Calculated properties

stannite-type Cu2ZnSnS4 | r2SCANh | net spin moment 0.00 μB/atom
U3Cu3Sn4 (I-43d) | r²SCAN | net spin moment 0.00 μB/atom
monoclinic HfO2 (P21/c) | r2SCAN+rVV10 | net spin moment 0.00 μB/atom
Sr3LaAl8 (R3m) | r²SCAN | net spin moment 0.00 μB/atom
SrLa6Mn4Fe3GaO24 (R3) | HSE | net spin moment 0.00 μB/atom
HgMoO4 (P-1) | r2SCAN+U | net spin moment 0.00 μB/atom
SrZr2NbTe2 (P4/mmm) | r2SCAN+rVV10 | net spin moment 0.00 μB/atom
Cd2(OH)SCl (R-3m) | HSE06+D3 | net spin moment 0.00 μB/atom
MgBeSiB5 (Cmce) | r²SCAN | net spin moment 0.00 μB/atom
Ti3Pt2C2 (P63mc) | r²SCAN | net spin moment 0.00 μB/atom
La3ScNi4 (Pmm2) | r²SCAN | net spin moment 0.00 μB/atom
SbB3O6 (Cc) | r²SCAN | net spin moment 0.00 μB/atom